{"compound": "Li2CrMoO4", "space_group": "Imma", "method": "r2SCAN+U", "formation energy [eV/atom]": -2.2}
{"compound": "Rh3Pb2S2", "space_group": "R-3m, No. 166", "method": "r²SCAN", "root-mean-square Fermi velocity [10⁵ m/s]": 3.34, "ratio of the middle to the lowest plasma frequency": 1.1}
{"compound": "NaCuSe", "space_group": "P4/nmm", "method": "r²SCAN", "density [g/cm³]": 4.90, "energy above competing phases [meV/atom]": 41, "cohesive energy [eV/atom]": 3.22}
{"compound": "CoAsS", "space_group": "Pca21", "method": "r2SCAN, of the electrons alone", "refractive index": 4.307, "birefringence": 0.022}
{"compound": "Tl2CdSe2", "space_group": "Ibam", "method": "HSE", "calculated band gap [eV]": 1.4}
{"compound": "Li2Si5O11", "space_group": "C2, No. 5", "method": "r2SCAN+rVV10", "calculated band gap [eV]": 5.9}
{"compound": "LuAgS2", "space_group": "I4_1md, No. 109", "method": "r²SCAN", "volume [Å³/atom]": 21}
{"compound": "Y3AlC3", "space_group": "Pmma, No. 51", "method": "r2SCAN+rVV10", "highest plasma frequency of any direction [eV]": 3.79, "mean plasma frequency within the layers [eV]": 3.72}
{"compound": "NaScTi2N4", "space_group": "R-3m", "method": "r²SCAN", "remark": "without LO-TO splitting", "highest zone-center phonon frequency [cm-1]": 694}
{"compound": "FeOsSi2", "space_group": "Fm-3m", "method": "r²SCAN", "formation energy [eV/atom]": -0.3}
{"compound": "BaAcTe2F3", "space_group": "P4mm", "method": "r2SCAN+rVV10", "width of the clear window above the lowest plasmon [eV]": 0.66, "width of the hyperbolic range of photon energy [eV]": 2.70, "chroma C*": 12, "lightness L*": 85, "redness a*": -3, "yellowness b*": 11}
{"compound": "perovskite CaNiH3", "method": "r²SCAN", "plasma energy in r2SCAN [eV]": 5.23, "resistivity at 300 K of a square wire 8 nm wide in r2SCAN [μΩ cm]": 5.9, "phonon-limited resistivity at 77 K by Ziman's formula [μΩ cm]": 0.13, "rise of the phonon-limited resistivity with temperature at 300 K in r2SCAN [% per K]": 0.80, "Drude lifetime of the electrons at 300 K in r2SCAN [fs]": 67.9, "ratio of the highest to the lowest resistivity by direction in r2SCAN": 1}